- rhombohedral Ga2NAs in R3m, neutral vacant As site, 28-atom host supercell, chemical potentials taken from the elemental phases: DFT-r2SCAN energy of formation 0.55 eV
- tetragonal Y2Co4Si3P in P4mm, neutral vacant Y site (next to 8 Co, 4 P and 4 Si), 40-atom host supercell, chemical potentials taken from the elemental phases: DFT-r2SCAN (remark: doubtful) energy of formation 4.64 eV
- Ba2Pd6AuB in R-3m, neutral B vacancy, 40-atom cell, from the pure elements: PET-OMat-S (machine-learned potential) energy of formation 1.58 eV
- tetragonal Rb2TeO2F4 in I4/m, neutral vacant F site, 36-atom host supercell, chemical potentials taken from the elemental phases: MS0 (remark: doubtful: it includes the strain energy of another functional's geometry) energy of formation 3.64 eV